Computed values

Q: What does r2SCAN meta-GGA give for MgCoGeO$_{4}$ in Pnma?
A: The largest local magnetic moment (spin contribution) is 2.700 μ_B.

Q: What does PBE+U give for zinc chromite in I4$_{1}$/amd?
A: The largest local magnetic moment (spin contribution) is 2.930 μ_B.

Task: estimate the PBE+U result for BaCa$_{2}$Co$_{6}$O$_{12}$ in P$\bar{6}$.
Answer: largest local magnetic moment (spin contribution) 2.980 μ_B

Q: What does GGA-PBE give for MnFe$_{2}$PdAs$_{8}$ in P2/m?
A: The largest local magnetic moment (spin contribution) is 0.940 μ_B.

Task: estimate the GGA-PBE result for a 2D slab of vanadium(III) bromide (in-plane ε$_{xx}$ = ε$_{yy}$ = +1.5%).
Answer: largest local magnetic moment (spin contribution) 1.840 μ_B

Q: What does HSE06 hybrid DFT give for CdMnTe$_{2}$ in P$\bar{3}$m1?
A: The largest local magnetic moment (spin contribution) is 4.492 μ_B.

Task: estimate the GGA-PBE result for Cr$_{2}$Cl$_{3}$I$_{3}$ in Amm2 (keeping the Ti$_{2}$Cl$_{3}$I$_{3}$ lattice).
Answer: largest local magnetic moment (spin contribution) 3.242 μ_B

In experiments on NiBr2 (CdCl2 type, R-3m), the ordered moment is 2 μB (for Ni).
Q: What does rev-vdW-DF2 give for nickel bromide in P$\bar{3}$m1?
A: The largest local magnetic moment (spin contribution) is 1.346 μ_B.